Relaxed structures from a DFT study of an O vacancy near the interface of Al2O3 on In-terminated InAs(001)

They can include metastable forms and reference structures, such as a clean host or a free molecule. Learned potentials proposed many of the starting structures, and made any amorphous part.

A periodic cell (Al62As40H2In48O103, charge +1, net moment 1 μB), relaxed in r2SCAN:
255
Lattice="12.2171 0 0 0 12.2171 0 -0.1269 -0.2775 28.9809" pbc="T T T"
In 3.258 5.557 0.013
In 2.701 0.237 0.332
In 6.297 8.796 0.497
In 8.918 6.165 0.581
In 0.028 8.741 0.592
In 6.094 3.133 0.668
In 8.684 0.368 0.76
As 1.387 4.246 1.432
As 4.452 7.383 1.663
As 1.451 10.618 1.753
As 4.418 1.519 1.874
As 10.696 1.538 1.904
As 7.433 10.672 1.941
As 10.565 7.508 2.081
As 7.544 4.646 2.182
In 0.08 5.859 3.246
In 2.844 3.049 3.335
In 3.022 9.033 3.26
In 12.146 12.114 3.396
In 5.908 -0.029 3.479
In 9.178 3.066 3.506
In 5.883 6.118 3.534
In 9.063 9.186 3.473
As 1.488 7.508 4.808
As 1.436 1.456 4.902
As 7.555 1.479 4.898
As 4.382 4.498 4.948
As 7.513 7.638 4.945
As 4.441 10.567 4.911
As 10.723 4.567 4.963
As 10.625 10.646 4.97
In 5.994 2.985 6.435
In 9.081 6.075 6.422
In 12.162 9.012 6.402
In 2.951 12.143 6.44
In 9.049 -0.048 6.48
In 12.151 2.961 6.487
In 2.938 6.064 6.501
In 6.019 9.132 6.504
As 7.548 4.522 7.925
As 1.434 10.589 7.929
As 4.499 1.43 7.971
As 10.586 1.467 7.989
As 1.43 4.505 8.016
As 10.606 7.55 7.98
As 4.531 7.555 7.997
As 7.541 10.647 8.03
In 2.98 2.967 9.504
In 9.05 3.01 9.494
In 6.045 5.998 9.53
In 12.076 5.986 9.547
In 3.018 9.13 9.467
In 9.074 9.075 9.517
In 12.116 12.11 9.461
In 6.015 -0.049 9.574
As 1.493 7.552 10.905
As 1.418 1.429 10.992
As 4.526 4.441 11.049
As 10.612 10.612 11.008
As 7.547 1.518 11.069
As 10.562 4.444 11.111
As 7.574 7.518 11.059
As 4.469 10.645 11.083
In 0.057 9.123 12.423
In 9.108 -0.036 12.519
In 2.939 6.004 12.458
In 5.98 9.017 12.545
In 2.921 -0.016 12.597
In 12.088 2.845 12.595
In 6.023 2.971 12.686
In 9.115 6.049 12.659
As 10.899 7.532 13.917
As 7.53 10.644 13.932
As 1.454 4.425 14.002
As 4.362 7.525 14.023
As 1.331 10.73 14.093
As 10.681 1.266 14.232
As 4.453 1.421 14.225
As 7.496 4.566 14.23
In 9.307 9.197 15.159
In 8.872 2.689 15.434
In 2.904 9.248 15.521
In 3.131 3.228 15.599
In 0.04 5.945 15.56
In 5.932 11.914 15.609
In 5.734 5.931 15.684
H 8.312 7.759 15.666
O 7.313 1.366 15.998
In 11.973 11.829 16.01
O 11.095 9.913 16.306
O 4.691 10.116 16.257
O 4.01 4.93 16.529
O 10.835 5.101 16.677
O 6.433 7.514 16.885
O 1.414 6.64 17.071
Al 5.169 8.68 17.205
O 8.412 9.826 17.23
O 1.526 0.011 17.303
O 3.826 7.593 17.331
O 2.283 2.647 17.434
O 9.187 2.712 17.487
Al 7.995 8.098 17.524
O 1.822 9.551 17.512
Al 3.072 6.003 17.624
O 9.783 7.692 17.622
Al 7.242 1.319 17.742
O 11.514 1.256 17.726
Al 9.763 5.907 17.715
O 5.918 0.129 17.808
O 8.126 5.253 17.804
Al 10.793 9.152 17.866
Al 0.992 1.531 18.038
Al 1.367 8.016 18.187
O 8.638 0.443 18.445
O 5.927 9.555 18.503
Al 8.769 10.935 18.519
Al 2.002 11.015 18.466
O 6.758 2.792 18.635
Al 8.3 3.725 18.616
Al 10.058 1.665 18.702
O 10.514 10.655 18.787
Al 5.258 11.128 18.814
O 2.569 4.88 19.034
O 12.033 8.457 18.975
Al 2.785 3.131 19.084
O 5.42 5.187 19.257
O 7.626 7.665 19.273
O 3.573 11.047 19.262
O 9.938 5.775 19.471
O 2.333 7.386 19.492
O 1.551 1.987 19.71
Al 5.703 3.583 19.827
Al 6.351 6.511 19.766
O 0.859 11.464 19.849
O 11.671 3.477 19.935
O 8.191 10.128 19.919
O 4.205 2.628 20.039
O 9.152 2.877 19.967
Al 6.686 9.129 20.144
Al 11.281 11.418 20.163
O 10.654 0.844 20.312
O 5.286 7.858 20.327
Al 11.106 4.981 20.485
Al 1.874 5.716 20.482
O 0.154 6.215 20.47
Al 3.572 7.888 20.63
O 5.803 10.878 20.567
Al 11.706 7.879 20.67
Al 9.035 6.608 20.768
O 9.939 8.096 21.013
Al 0.543 2.766 21.089
O 7.424 6.037 21.129
Al 4.145 10.821 21.268
Al 1.58 -0.02 21.353
Al 9.926 2.124 21.385
O 6.532 3.615 21.361
O 3.069 9.403 21.392
Al 8.984 9.69 21.437
O 3.321 0.174 21.5
O 10.666 10.465 21.539
O 1.554 4.207 21.578
O 3.131 6.445 21.552
Al 4.258 1.715 21.654
O 5.96 1.102 21.827
O 10.081 5.448 21.903
O 7.389 8.764 21.89
O 0.951 1.365 22.133
O 0.357 8.345 22.097
O 8.3 11.113 22.324
Al 6.566 11.677 22.306
O 11.21 2.777 22.439
O 0.875 10.957 22.381
O 8.661 1.543 22.51
Al 7.082 2.416 22.522
Al 6.988 5.137 22.57
Al 1.788 9.422 22.695
O 3.688 2.739 22.922
O 5.081 10.858 22.853
O 5.271 5.075 23.035
Al 4.051 6.335 23.012
Al 11.502 10.763 23.1
O 8.052 3.935 23.297
Al 1.518 4.509 23.348
O 4.896 7.793 23.32
O 10.863 0.204 23.448
Al 6.603 8.138 23.361
Al 8.975 0.063 23.512
O 0.207 5.666 23.528
Al -0.082 1.582 23.569
Al 10.655 5.314 23.574
O 7.36 6.543 23.819
Al 0.123 7.568 23.839
Al 4.739 3.637 23.939
O 2.691 10.435 23.941
O 1.837 8.175 23.98
O 7.067 -0.03 24.061
O 6.163 2.549 24.119
O 2.849 5.498 24.061
O 0.938 3.09 24.245
O 10.56 6.966 24.265
O 11.619 9.494 24.326
Al 4.18 11.201 24.29
O 6.697 9.153 24.875
Al 8.326 3.531 24.963
O 10.054 4.206 25.002
O 9.129 11.314 25.016
O 4.51 0.516 25.058
O 0.631 0.796 25.233
Al 6.383 1.133 25.301
Al 2.645 9.161 25.262
Al 7.482 10.677 25.394
O 4.541 4.479 25.545
Al 7.351 6.28 25.59
O 8.16 1.928 25.733
Al 3.439 5.902 25.722
O 4.341 10.076 25.7
Al 1.292 2.38 25.821
O 0.277 7.57 25.848
O 3.567 7.7 25.913
O 7.286 4.525 26.035
Al 10.586 6.983 26.027
Al 5.256 8.428 26.073
Al 11.977 9.329 26.085
O 8.801 7.002 26.283
O 1.434 10.082 26.317
O 5.954 6.87 26.374
Al 0.698 11.773 26.526
O 6.515 11.763 26.45
Al 4.082 1.294 26.595
O 2.778 2.333 26.613
Al 10.88 3.99 26.603
O 5.625 2.172 26.693
Al 5.691 3.958 26.744
O 11.383 10.921 26.7
Al 9.689 11.183 26.665
O 0.137 3.099 26.906
O 11.388 5.637 26.926
O 8.422 9.961 26.927
O 2.281 5.486 26.967
Al 0.787 6.417 27.143
Al 5.12 10.922 27.098
O 10.642 8.448 27.182
Al 8.666 1.828 27.443
Al 8.827 8.361 27.425
O 3.99 -0.116 27.714
O 9.949 2.976 27.667
O 5.513 9.327 27.69
O 9.395 0.252 27.767
O 0.973 0.463 28.032
H 9.127 5.138 28.082
O 5.07 4.31 28.358
O 1.103 7.148 28.66
O 7.54 1.742 28.806
In 11.965 2.169 28.79
O 8.021 7.784 28.855

A periodic cell (Al62As40H2In48O103, charge +2), relaxed in r2SCAN:
255
Lattice="12.2171 0 0 0 12.2171 0 -0.1269 -0.2775 28.9809" pbc="T T T"
In 3.234 5.553 0.032
In 2.698 0.163 0.335
In 8.902 6.128 0.522
In 12.153 8.696 0.473
In 6.302 8.761 0.455
In 6.063 3.072 0.655
In 8.694 0.294 0.754
As 1.386 4.205 1.441
As 4.469 7.352 1.65
As 1.404 10.538 1.7
As 4.399 1.466 1.877
As 10.701 1.457 1.927
As 7.432 10.614 1.938
As 10.552 7.447 2.041
As 7.548 4.595 2.135
In 0.084 5.831 3.212
In 2.995 8.984 3.208
In 2.845 3.011 3.336
In 12.167 12.039 3.39
In 9.179 3.028 3.474
In 5.9 6.064 3.503
In 9.068 9.127 3.452
In 5.908 12.14 3.462
As 1.495 7.459 4.781
As 1.444 1.4 4.884
As 7.562 1.435 4.868
As 4.399 4.456 4.927
As 10.735 4.523 4.923
As 7.519 7.584 4.92
As 4.428 10.509 4.865
As 10.63 10.584 4.95
In 6.011 2.943 6.41
In 9.094 6.028 6.39
In 12.174 8.963 6.38
In 2.965 12.092 6.413
In 9.057 12.122 6.447
In 12.155 2.911 6.454
In 2.951 6.017 6.475
In 6.019 9.087 6.465
As 4.518 1.382 7.935
As 7.566 4.477 7.897
As 10.619 7.499 7.948
As 1.444 10.546 7.9
As 10.592 1.421 7.956
As 1.44 4.452 7.978
As 4.537 7.517 7.965
As 7.547 10.601 7.988
In 3.035 9.1 9.44
In 12.124 12.068 9.433
In 6.04 -0.084 9.544
In 2.993 2.916 9.469
In 9.065 2.964 9.472
In 12.088 5.93 9.512
In 6.06 5.964 9.494
In 9.088 9.033 9.478
As 1.506 7.504 10.849
As 1.425 1.389 10.966
As 7.576 1.469 11.05
As 4.54 4.4 11.001
As 7.591 7.484 11.02
As 4.494 10.615 11.046
As 10.631 10.559 10.978
As 10.577 4.4 11.086
In 2.959 5.974 12.407
In 0.065 9.041 12.385
In 9.13 -0.1 12.506
In 6.016 9 12.513
In 2.952 -0.042 12.561
In 12.115 2.817 12.583
In 6.045 2.944 12.645
In 9.125 6.012 12.624
As 4.376 7.513 13.949
As 10.887 7.498 13.909
As 7.536 10.619 13.936
As 1.44 4.454 13.975
As 1.413 10.614 14.032
As 10.717 1.215 14.218
As 4.457 1.424 14.175
As 7.513 4.54 14.2
In 9.316 9.177 15.169
In 8.858 2.616 15.377
In 3.173 3.289 15.516
In 0.04 5.96 15.585
In 5.76 5.979 15.617
In 2.927 9.16 15.57
In 5.905 11.919 15.597
H 8.389 7.699 15.693
O 7.279 1.34 15.935
In 12.067 11.709 15.876
O 4.712 10.137 16.178
O 11.118 9.876 16.307
O 4.025 4.998 16.491
O 6.448 7.566 16.819
O 11.001 5.1 16.873
O 1.439 6.754 17.029
O 3.833 7.695 17.232
Al 5.221 8.753 17.173
O 8.445 9.796 17.236
O 1.409 0.054 17.31
O 2.333 2.666 17.335
O 9.01 2.646 17.444
Al 8.025 8.05 17.518
Al 3.086 6.094 17.568
O 1.822 9.633 17.565
Al 7.252 1.383 17.697
O 9.822 7.699 17.666
O 5.89 0.199 17.782
O 11.463 1.519 17.807
O 8.205 5.311 17.799
Al 9.851 5.93 17.809
Al 0.947 1.64 17.946
Al 10.785 9.186 17.895
Al 1.362 8.086 18.204
O 8.588 0.437 18.445
O 5.877 9.644 18.503
Al 8.756 10.94 18.512
Al 1.951 11.107 18.517
O 6.706 2.844 18.616
Al 8.257 3.763 18.575
Al 9.963 1.672 18.738
O 10.514 10.707 18.793
Al 5.237 11.229 18.832
Al 2.876 3.194 18.954
O 2.592 4.936 18.96
O 12.036 8.493 19.008
O 7.557 7.723 19.234
O 5.443 5.239 19.296
O 3.543 11.182 19.284
O 2.388 7.424 19.454
O 1.566 2.147 19.585
O 9.986 5.808 19.564
Al 6.357 6.569 19.823
O 9.138 2.948 19.911
Al 5.718 3.63 19.858
O 8.182 10.155 19.921
O 0.824 11.555 19.919
O 4.201 2.688 20.042
Al 6.669 9.181 20.126
Al 11.225 11.495 20.198
O 10.58 0.9 20.363
Al 1.956 5.77 20.448
O 5.279 7.922 20.352
O 11.497 3.378 20.497
O 0.214 6.214 20.453
Al 11.141 5.037 20.604
Al 3.572 7.971 20.643
O 5.773 10.954 20.575
Al 11.701 7.89 20.681
Al 9.095 6.578 20.92
Al 0.807 2.812 21.015
O 9.936 8.111 21.05
O 7.445 6.09 21.167
Al 4.098 10.913 21.27
Al 10.038 2.345 21.413
O 6.55 3.666 21.391
O 3.024 9.477 21.39
Al 8.961 9.722 21.448
Al 1.498 -0.001 21.469
O 1.717 4.233 21.527
O 3.239 0.265 21.557
O 3.153 6.519 21.557
O 10.645 10.489 21.559
Al 4.237 1.786 21.675
O 5.923 1.165 21.841
O 7.372 8.807 21.888
O 10.096 5.441 21.982
O 0.781 1.45 22.114
O 0.361 8.308 22.113
O 8.271 11.155 22.323
Al 6.541 11.733 22.303
O 8.672 1.607 22.446
Al 7.101 2.451 22.537
O 0.832 10.966 22.468
Al 7.008 5.177 22.609
Al 1.75 9.419 22.727
O 5.041 10.932 22.85
O 3.654 2.835 22.937
O 10.944 2.988 22.969
Al 4.071 6.393 23.022
O 5.286 5.126 23.055
Al 11.44 10.777 23.15
Al 1.668 4.441 23.338
O 8.056 3.975 23.363
O 4.894 7.854 23.355
Al 6.606 8.183 23.363
Al 8.974 0.138 23.465
O 10.851 0.243 23.451
O 0.297 5.534 23.458
Al 10.759 4.947 23.591
Al 12.043 1.679 23.66
O 7.357 6.592 23.832
Al 0.149 7.394 23.815
Al 4.756 3.689 23.959
O 1.814 8.159 24.002
O 2.682 10.422 23.958
O 7.053 0.033 24.053
O 6.151 2.579 24.137
O 2.896 5.532 24.072
O 1.054 3.067 24.283
O 10.66 6.734 24.281
Al 4.157 11.222 24.306
O 11.533 9.491 24.351
O 6.697 9.2 24.867
Al 8.319 3.549 25.029
O 9.121 11.389 24.997
O 4.484 0.54 25.085
O 10.013 4.185 25.196
O 0.582 0.815 25.292
Al 6.375 1.163 25.321
Al 2.638 9.154 25.273
Al 7.489 10.72 25.365
O 4.535 4.486 25.575
Al 7.365 6.303 25.595
Al 3.456 5.923 25.74
O 4.338 10.093 25.707
O 8.134 1.953 25.803
Al 1.293 2.379 25.885
O 0.284 7.529 25.864
O 3.574 7.714 25.932
Al 10.615 6.9 26.02
O 7.259 4.553 26.073
Al 5.266 8.454 26.053
Al 11.972 9.298 26.068
O 8.833 7.023 26.26
O 1.422 10.069 26.324
O 5.973 6.906 26.382
O 6.521 11.78 26.448
Al 0.674 11.757 26.548
Al 4.074 1.298 26.635
Al 9.696 11.202 26.631
O 5.611 2.185 26.735
O 2.753 2.313 26.726
O 11.375 10.885 26.721
Al 5.678 3.972 26.778
Al 10.848 3.98 26.752
O 8.459 9.957 26.884
O 0.116 3.076 26.968
O 2.306 5.481 26.99
O 11.406 5.62 27.033
Al 5.132 10.932 27.096
Al 0.805 6.4 27.172
O 10.691 8.4 27.259
Al 8.862 8.365 27.411
Al 8.661 1.809 27.497
O 3.998 -0.126 27.739
O 5.526 9.34 27.684
O 9.411 0.236 27.778
O 9.958 2.931 27.832
H 9.05 5.121 27.997
O 0.95 0.421 28.077
O 5.04 4.305 28.394
O 1.139 7.124 28.69
O 7.521 1.668 28.843
In 11.925 2.103 28.821
O 8.039 7.775 28.833

A periodic cell (Al62As40H2In48O103, charge +2), relaxed in r2SCAN:
255
Lattice="12.2171 0 0 0 12.2171 0 -0.1269 -0.2775 28.9809" pbc="T T T"
In 3.446 5.507 0.109
In 2.7 0.244 0.404
In 8.935 6.326 0.422
In 11.81 9.143 0.404
In 9.15 12.086 0.368
In 6.304 2.914 0.523
In 6.373 8.857 0.573
As 1.446 4.277 1.403
As 4.517 7.398 1.67
As 1.406 10.606 1.708
As 10.746 1.405 1.771
As 4.483 1.537 1.836
As 7.488 10.759 1.936
As 7.624 4.627 1.965
As 10.584 7.524 2.023
In 0.057 5.889 3.163
In 2.974 9.016 3.166
In 2.893 3.048 3.3
In 9.207 2.998 3.288
In 5.973 6.027 3.433
In 9.041 9.152 3.395
In -0.003 12.115 3.365
In 5.923 12.176 3.444
As 1.492 7.479 4.748
As 7.593 1.482 4.812
As 10.732 4.476 4.827
As 4.436 10.519 4.829
As 1.487 1.448 4.869
As 4.439 4.48 4.896
As 7.535 7.574 4.887
As 10.638 10.619 4.884
In 9.112 5.993 6.311
In 12.151 8.987 6.319
In 6.032 2.945 6.369
In 12.15 2.923 6.407
In 2.957 6.032 6.419
In 6.009 9.067 6.411
In 2.972 12.086 6.376
In 9.065 12.135 6.377
As 4.523 1.383 7.898
As 10.592 1.417 7.92
As 1.441 4.46 7.928
As 7.571 4.482 7.87
As 4.526 7.516 7.943
As 10.617 7.482 7.888
As 1.435 10.542 7.866
As 7.545 10.599 7.923
In 2.976 2.909 9.412
In 9.051 2.944 9.426
In 9.063 9.007 9.402
In 3.004 9.083 9.408
In 12.104 12.047 9.391
In 6.042 5.948 9.458
In 12.08 5.921 9.457
In 6.03 12.109 9.485
As 1.49 7.47 10.837
As 1.402 1.381 10.921
As 10.604 10.518 10.931
As 7.553 1.446 11.011
As 4.514 4.378 10.976
As 10.561 4.388 11.043
As 7.568 7.475 10.985
As 4.481 10.594 11.006
In -0.006 8.967 12.348
In 2.936 5.937 12.4
In 9.089 12.067 12.443
In 2.936 -0.052 12.492
In 12.083 2.798 12.533
In 5.992 8.982 12.48
In 5.998 2.895 12.605
In 9.09 5.98 12.569
As 10.817 7.448 13.925
As 4.375 7.476 13.948
As 1.407 10.55 13.935
As 7.493 10.602 13.924
As 1.399 4.414 13.967
As 10.649 1.189 14.155
As 4.442 1.348 14.163
As 7.465 4.513 14.161
In 9.221 9.124 15.155
In 8.756 2.549 15.308
In 3.167 3.235 15.458
In 2.917 9.137 15.506
In -0.023 5.892 15.585
In 5.752 5.951 15.625
In 5.869 11.84 15.65
H 8.257 7.659 15.733
In 11.997 11.619 15.677
O 7.178 1.299 15.929
O 4.72 10.037 16.155
O 10.996 9.866 16.293
O 4 4.954 16.45
O 10.999 5.058 16.952
O 1.402 6.698 16.996
O 6.357 7.451 17.025
O 1.111 0.067 17.241
Al 5.145 8.703 17.244
O 2.346 2.612 17.3
O 3.735 7.67 17.293
O 8.344 9.725 17.275
O 8.852 2.62 17.383
Al 3.039 6.03 17.503
Al 7.99 7.975 17.536
O 1.731 9.62 17.461
Al 7.244 1.35 17.692
O 11.396 1.831 17.686
O 9.78 7.645 17.67
Al 0.855 1.718 17.831
O 5.979 0.088 17.871
O 8.18 5.307 17.884
Al 9.848 5.885 17.874
Al 10.748 9.133 17.872
Al 1.365 8.063 18.138
O 8.637 0.409 18.375
Al 1.836 11.136 18.358
Al 8.682 10.907 18.499
Al 9.947 1.691 18.603
Al 8.21 3.726 18.584
O 5.746 9.631 18.578
O 6.692 2.769 18.709
Al 2.812 3.188 18.919
O 2.551 4.935 18.939
O 12.015 8.422 18.938
O 10.426 10.588 18.858
Al 5.075 11.232 18.89
O 3.401 11.478 18.899
O 5.402 5.183 19.239
O 7.627 7.689 19.345
O 1.358 2.312 19.507
O 2.271 7.427 19.495
O 9.932 5.82 19.649
O 9.287 2.964 19.821
Al 6.307 6.508 19.782
Al 5.641 3.594 19.867
O 0.804 11.475 19.912
O 4.107 2.65 20.041
O 8.016 10.261 19.956
O 10.636 0.867 20.195
Al 6.578 9.159 20.152
Al 11.224 11.441 20.172
O 5.251 7.855 20.297
Al 1.896 5.787 20.424
O 0.118 6.139 20.517
Al 3.545 7.935 20.606
Al 11.672 7.854 20.619
Al 8.9 6.811 20.749
O 5.544 10.851 20.693
Al 10.96 5.057 20.827
Al 0.79 2.86 21.046
O 9.913 8.244 20.96
O 7.352 6.117 21.193
Al 10.009 2.107 21.343
O 11.357 3.404 21.27
O 3.005 9.492 21.251
Al 1.573 -0.08 21.401
O 6.442 3.712 21.407
Al 8.924 9.813 21.431
O 3.12 6.495 21.546
O 3.32 0.126 21.592
O 1.687 4.282 21.552
O 10.599 10.623 21.647
Al 4.21 1.72 21.664
O 5.926 1.165 21.798
O 7.385 8.852 21.921
Al 4.119 10.724 21.913
O 0.993 1.446 22.047
O 0.325 8.421 22.006
Al 6.591 11.744 21.953
O 9.945 5.696 22.11
O 8.512 1.634 22.232
O 8.259 11.292 22.285
Al 7.038 2.522 22.525
Al 1.717 9.454 22.55
O 0.8 11.057 22.578
Al 6.965 5.25 22.666
O 10.731 1.378 23.027
O 3.7 2.76 22.952
Al 4.022 6.436 23.036
O 5.244 5.159 23.134
O 4.893 7.923 23.126
O 5.456 11.037 23.111
Al 11.4 10.595 23.244
Al 9.111 0.304 23.345
O 8.031 4.007 23.339
Al 1.546 4.613 23.325
Al 6.586 8.216 23.394
O 0.202 5.73 23.473
Al 0.152 1.57 23.615
O 3.079 10.477 23.578
Al 10.636 5.533 23.707
O 2 8.243 23.778
O 7.336 6.651 23.915
Al 0.26 7.602 23.939
Al 4.755 3.656 23.991
O 2.831 5.564 24.116
O 6.188 2.545 24.153
O 0.914 3.147 24.154
O 11.854 9.345 24.343
O 10.243 11.476 24.333
O 10.675 7.108 24.416
Al 4.366 11.323 24.429
O 7.68 0.045 24.506
Al 8.362 3.723 25.022
O 6.612 9.167 24.958
O 4.662 0.635 25.129
O 10.084 4.387 25.073
Al 2.807 9.168 25.087
O 0.76 0.829 25.156
Al 7.391 10.715 25.435
Al 6.59 1.244 25.453
O 4.555 4.51 25.593
Al 7.381 6.477 25.728
O 4.324 10.15 25.746
O 8.224 2.181 25.842
Al 1.345 2.466 25.789
Al 3.469 5.941 25.788
O 0.709 7.605 25.796
O 3.671 7.735 25.767
O 7.313 4.696 26.071
Al 10.502 7.027 26.138
Al 0.04 9.28 26.098
O 1.683 10.191 26.085
Al 10.066 11.344 26.149
Al 5.28 8.459 26.204
O 8.787 10.128 26.312
O 8.795 7.274 26.374
O 2.877 2.449 26.458
O 5.917 6.883 26.517
Al 0.915 11.803 26.477
Al 4.172 1.404 26.647
O 11.657 10.898 26.617
O 6.481 11.731 26.566
Al 10.956 4.125 26.682
O 5.73 2.265 26.808
Al 5.753 4.088 26.792
O 0.193 3.165 26.852
O 11.507 5.767 26.95
O 10.88 8.477 27.047
O 2.4 5.669 27.16
Al 5.056 10.962 27.206
O 9.681 0.347 27.311
Al 0.886 6.626 27.262
Al 8.875 1.882 27.467
Al 9.116 8.832 27.576
O 3.964 -0.014 27.733
O 10.088 3.095 27.794
O 5.451 9.372 27.779
O 1.114 0.564 27.947
H 9.173 5.272 27.925
O 5.138 4.3 28.421
O 0.929 7.636 28.625
O 8.016 7.937 28.715
O 7.771 1.497 28.764
In 12.031 2.212 28.779
O 9.883 9.954 28.811
